An In atom (bonded to 6 O at 2.04 to 2.53 Å) in amorphous InGaZnO4 (defect-free, quenched sample 8) was studied in r²SCAN with semicore states (remark: such values missed their lab check, which had only other elements; a learned potential made the glass), where its ¹¹⁵In nuclear quadrupole coupling constant (C_Q) equals -250 MHz.